Simulation summary

Q: What does r2SCAN give for the V-Ni-Ru-Pt compound VNiRuPt (Pmmm, No. 47)?
A: The ΔE_f is -0.3 eV atom⁻¹.

Task: estimate the r2SCAN result for the Ca-Ag-In compound CaAg₂In (Fm-3m, No. 225).
Answer: ΔE_f -0.3 eV atom⁻¹

Task: estimate the r2SCAN+rVV10 result for Sr3In2Bi4 (Pnnm).
Answer: ΔE_f -0.7 eV atom⁻¹

Task: estimate the r2SCAN+rVV10 result for CaAg4Br8 (R-3m).
Answer: ΔE_f -0.8 eV atom⁻¹